Simulation summary

the reaction CpH* → (Cp)* + H* on Si-terminated PtSi(011) (axes b < a < c) was studied in harmonic transition-state theory on RPBE//rev-vdW-DF2 (remark: a much lower path may exist), where its log10 kf(200 °C) in s⁻¹ equals 0.2, its log10 kf(300 °C) in s⁻¹ equals 2.5, its log10 kf(400 °C) in s⁻¹ equals 4.2, its log10 of the backward rate constant in site⁻¹ s⁻¹ at 300 °C and unit coverages equals 3.8 and its reactive sticking coefficient at 300 °C (log10) equals -6.1.
the reaction HCl* + O* → OH* + Cl* on Si-terminated MnP-type RhSi(011) (axes b < a < c) was studied in harmonic transition-state theory on optB88-vdW//rev-vdW-DF2 (remark: the same calculation in rev-vdW-DF2 missed its lab check on barriers), where its log10 of the forward rate constant in site⁻¹ s⁻¹ at 200 °C and unit coverages equals 12.2, its log10 of the forward rate constant in site⁻¹ s⁻¹ at 300 °C and unit coverages equals 12.3, its log10 of the forward rate constant in site⁻¹ s⁻¹ at 400 °C and unit coverages equals 12.4 and its log10 of the backward rate constant in site⁻¹ s⁻¹ at 300 °C and unit coverages equals -6.8.
Within harmonic transition-state theory on optB88-vdW//rev-vdW-DF2, Al–F bond scission on Al-terminated RuAl(100) (*Al(N(CH3)2)F2 → *Al(N(CH3)2)F + *F) (remark: the same calculation in rev-vdW-DF2 missed its lab check on barriers) is found to have a log10 kf(200 °C) in s⁻¹ of 1.5, a log10 kf(300 °C) in s⁻¹ of 3.5, a log10 kf(400 °C) in s⁻¹ of 4.8, a log10 of the backward rate constant in site⁻¹ s⁻¹ at 300 °C and unit coverages of 8.8 and a reactive sticking coefficient at 300 °C (log10) of 0.0.
Within harmonic transition-state theory on r2SCAN+rVV10//rev-vdW-DF2, Ta(NH3)Br3(ads) → Ta(NH3)Br2(ads) + Br(ads) on ε-TaN(10-11) (N termination) (remark: the same calculation in rev-vdW-DF2 missed its lab check on barriers) is found to have a log10 kf(200 °C) in s⁻¹ of 11.0, a log10 kf(300 °C) in s⁻¹ of 11.4, a log10 kf(400 °C) in s⁻¹ of 11.6 and a log10 of the backward rate constant in site⁻¹ s⁻¹ at 300 °C and unit coverages of 6.4.
the reaction AlHBr2* → AlBr2* + H* on Al/Sc-terminated Al3Sc(111) was studied in harmonic transition-state theory on rev-vdW-DF2 (remark: this method missed its lab check on barriers), where its log10 kf(200 °C) in s⁻¹ equals 10.7, its log10 kf(300 °C) in s⁻¹ equals 11.0, its log10 kf(400 °C) in s⁻¹ equals 11.2, its log10 of the backward rate constant in site⁻¹ s⁻¹ at 300 °C and unit coverages equals 9.1 and its reactive sticking coefficient at 300 °C (log10) equals 0.0.
Within harmonic transition-state theory on optB88-vdW//rev-vdW-DF2, the reaction MoOBr3* → MoBr3* + O* on Si-terminated tetragonal MoSi2(112) (remark: the same calculation in rev-vdW-DF2 missed its lab check on barriers; the saddle has no imaginary mode on a rigid slab; the saddle is mainly another motion than the bond's breaking; further bonds break past the saddle) is found to have a log10 kf(200 °C) in s⁻¹ of 10.9, a log10 kf(300 °C) in s⁻¹ of 11.2, a log10 kf(400 °C) in s⁻¹ of 11.4 and a log10 of the backward rate constant in site⁻¹ s⁻¹ at 300 °C and unit coverages of 4.5.
formation of cyclo[C(CHC)CHCHCHCH]* and H* from cyclo[C(CHCH)CHCHCHCH]* on the Ru(0001) facet was studied in harmonic transition-state theory on RPBE//rev-vdW-DF2, where its log10 kf(200 °C) in s⁻¹ equals 10.2, its log10 kf(300 °C) in s⁻¹ equals 10.8, its log10 kf(400 °C) in s⁻¹ equals 11.2 and its log10 of the backward rate constant in site⁻¹ s⁻¹ at 300 °C and unit coverages equals 8.0.
Within harmonic transition-state theory on RPBE//rev-vdW-DF2, the reaction AlH2(N(CH3)2)* → AlH(N(CH3)2)* + H* on Al-terminated γ-TiAl(110) (remark: the saddle is mainly another motion than the bond's breaking) is found to have a log10 kf(200 °C) in s⁻¹ of 10.2, a log10 kf(300 °C) in s⁻¹ of 10.6, a log10 kf(400 °C) in s⁻¹ of 11.0, a log10 of the backward rate constant in site⁻¹ s⁻¹ at 300 °C and unit coverages of 7.0 and a reactive sticking coefficient at 300 °C (log10) of 0.0.
Within harmonic transition-state theory on RPBE//rev-vdW-DF2, H atom transfer from adsorbed SiH2I to the Si-terminated Mo5Si3(110) surface, leaving SiHI* is found to have a log10 kf(200 °C) in s⁻¹ of 5.8, a log10 kf(300 °C) in s⁻¹ of 7.1, a log10 kf(400 °C) in s⁻¹ of 8.1 and a log10 of the backward rate constant in site⁻¹ s⁻¹ at 300 °C and unit coverages of 6.0.
Within harmonic transition-state theory on rev-vdW-DF2, CC(O)CHCO(ads) → CHC(C)O(ads) + CO(ads) on Rh(211) (remark: this method missed its lab check on barriers) is found to have a log10 kf(200 °C) in s⁻¹ of 9.1, a log10 kf(300 °C) in s⁻¹ of 10.0, a log10 kf(400 °C) in s⁻¹ of 10.6 and a log10 of the backward rate constant in site⁻¹ s⁻¹ at 300 °C and unit coverages of 1.1.
Al(CH3)2F(a) → Al(CH3)2(a) + F(a) on the Mo(321) facet was studied in harmonic transition-state theory on rev-vdW-DF2 (remark: this method missed its lab check on barriers), where its log10 kf(200 °C) in s⁻¹ equals 11.5, its log10 kf(300 °C) in s⁻¹ equals 11.8, its log10 kf(400 °C) in s⁻¹ equals 12.0, its log10 of the backward rate constant in site⁻¹ s⁻¹ at 300 °C and unit coverages equals 8.1 and its reactive sticking coefficient at 300 °C (log10) equals 0.0.
Within harmonic transition-state theory on optB88-vdW//rev-vdW-DF2, the reaction Ti(CH3CH(CH3)O)(NH3)* → Ti(CH3CH(CH3)OH)(NH2)* on N/Ti-terminated TiN(100) (remark: the same calculation in rev-vdW-DF2 missed its lab check on barriers; a reactant or product has no intact minimum) is found to have a log10 kf(200 °C) in s⁻¹ of -0.6, a log10 kf(300 °C) in s⁻¹ of 1.6 and a log10 kf(400 °C) in s⁻¹ of 3.2.
Within harmonic transition-state theory on r2SCAN+rVV10//rev-vdW-DF2, the reaction MoO(H2O)(NH)* → MoO(NH)* + H2O* on Mo/N-terminated β-Mo2N(001) (remark: the same calculation in rev-vdW-DF2 missed its lab check on barriers) is found to have a log10 kf(200 °C) in s⁻¹ of 6.0, a log10 kf(300 °C) in s⁻¹ of 7.3, a log10 kf(400 °C) in s⁻¹ of 8.3 and a log10 of the backward rate constant in site⁻¹ s⁻¹ at 300 °C and unit coverages of 6.8.
Within harmonic transition-state theory on r2SCAN+rVV10//rev-vdW-DF2, the reaction SiHCl* → SiH* + Cl* on Ni(111) (remark: the same calculation in rev-vdW-DF2 missed its lab check on barriers) is found to have a log10 kf(200 °C) in s⁻¹ of 11.4, a log10 kf(300 °C) in s⁻¹ of 11.6, a log10 kf(400 °C) in s⁻¹ of 11.7 and a log10 of the backward rate constant in site⁻¹ s⁻¹ at 300 °C and unit coverages of 6.8.
the SiCH3* + H* → CH4* + Si* step on the Si-terminated (110) facet of Mo3Si was studied in harmonic transition-state theory on r2SCAN+rVV10//rev-vdW-DF2 (remark: the same calculation in rev-vdW-DF2 missed its lab check on barriers), where its log10 of the forward rate constant in site⁻¹ s⁻¹ at 200 °C and unit coverages equals -7.1, its log10 of the forward rate constant in site⁻¹ s⁻¹ at 300 °C and unit coverages equals -3.5, its log10 of the forward rate constant in site⁻¹ s⁻¹ at 400 °C and unit coverages equals -1.1 and its log10 of the backward rate constant in site⁻¹ s⁻¹ at 300 °C and unit coverages equals -5.8.
Within harmonic transition-state theory on r2SCAN+rVV10//rev-vdW-DF2, the reaction Ir(MeCp)(chd)* + O* → Ir(cyclo[C(CH2)CHCHCHCH])(chd)* + OH* on Ir(111) precovered with 5.0 O per nm² (1.61 nm² cell, chd: 1,3-cyclohexadiene) (remark: the same calculation in rev-vdW-DF2 missed its lab check on clean surfaces' barriers; may be too fast, as any rise to the separated fragments isn't counted) is found to have a log10 of the forward rate constant in site⁻¹ s⁻¹ at 200 °C and unit coverages of 0.4, a log10 of the forward rate constant in site⁻¹ s⁻¹ at 300 °C and unit coverages of 2.4 and a log10 of the forward rate constant in site⁻¹ s⁻¹ at 400 °C and unit coverages of 3.9.